Calculated properties

Task: estimate the SevenNet-0 (machine-learned potential) result for K3LaI6 in Fm-3m, #225 (remark: without LO-TO splitting).
Answer: top optical phonon 128 cm⁻¹